DFT results

B2 YbCd was studied in r²SCAN, where its ΔH_f equals -0.41 eV per atom. Within r²SCAN, PdAg2S in Cmcm is found to have a ΔH_f of -0.20 eV per atom. monoclinic Al7BN8 in Cm was studied in r²SCAN, where its ΔH_f equals -1.46 eV per atom. Within r²SCAN, orthorhombic V3AsN in Cmcm is found to have a ΔH_f of -0.86 eV per atom. BaTe2 in I4/mcm was studied in HSE06, where its ΔH_f equals -1.39 eV per atom. monoclinic Ba6BiP3 in P2_1/m was studied in r2SCAN+rVV10, where its ΔH_f equals -1.22 eV per atom. monoclinic Ti4Ta2C5 in C2/m was studied in r²SCAN, where its ΔH_f equals -0.96 eV per atom. Within r²SCAN, hexagonal Sc3N2S in P6_3/mmc is found to have a ΔH_f of -2.14 eV per atom. Within HSE06, orthorhombic calcium metatantalate in Pbcn is found to have a ΔH_f of -3.10 eV per atom. Within r²SCAN, triclinic Ca2TiSnSi2O10 in P-1 is found to have a ΔH_f of -3.04 eV per atom. Within r2SCAN+U, tetragonal AgUF6 in P4_2/m is found to have a ΔH_f of -3.13 eV per atom. Within revTPSS, orthorhombic CaCuGa4 in Cmcm is found to have a ΔH_f of -0.36 eV per atom.